Calculated properties

Cd1 Hg2 S4 Zn1 (space group Cm) ([100] axis strained uniaxially by -1.5%) was studied in HISS+SOC, where its lowest optical-branch frequency at the BZ center (negative for an imaginary mode) equals 27.98 cm^-1.